First-principles data

1. Ni substituting for Si at the coincidence interface of tetragonal MoSi2(110) with Ti-terminated TiN(111), substituting on the most open Si site, one solute atom per 0.71 nm², matched at 4:9 surface cells, rotated by 0.1°, TiN strained by 0.9% and 0.6%: r2SCAN (remark: not checked against measurements; an idealized interface, with no sites tried inside the TiN) segregation energy from a substitutional site in bulk MoSi2 (negative if bound) -0.45 eV